When the Cd3S2Se(11-20) surface (P-3m1) (7.7 Å film) is calculated with PET-OMAD-S (machine-learned potential), the surface energy σ is 0.60 J m⁻².